DFT results

- Sn$_{2}$Bi$_{2}$Te$_{4}$S (space group Cm): DFT (PBEsol) (remark: doubtful: the cell and its end members may not have kept one structure) alloy formation enthalpy from the Cm parent compounds Sn$_{2}$Bi$_{2}$Te$_{5}$ and Sn$_{2}$Bi$_{2}$S$_{5}$ 27.30 meV atom⁻¹